Computed values

crystal; symmetry; system; functional; remark; top optical phonon [cm⁻¹]
PbRuTeO6; P312; at 5 GPa; DFT (r2SCAN); without LO-TO splitting; 675
CuZn2AlTe4; I-42m; -; PET-OMat-S (machine-learned potential); without LO-TO splitting; 294
Zr3MoRu2; P4/mmm; -; DFT (PBEsol); without LO-TO splitting; 261
Ba2TeCl2; P-3m1; -; DFT (r2SCAN); without LO-TO splitting; 159
AgCuAu2; Pmm2; -; DFT (PBEsol); without LO-TO splitting; 188
Rb4RuO4; C2/m; +3.38% shear strain between [100] and [010]; DFT (PBEsol); without LO-TO splitting; 687
Cd4Hg2STe5; P3m1; +2% biaxial strain in the (0001) plane, other dimensions held; PET-OMAD-S (machine-learned potential); without LO-TO splitting; 255
LaLuCu2O2Se2; P4mm; -; MACE-MPA-0 (machine-learned potential); without LO-TO splitting; 439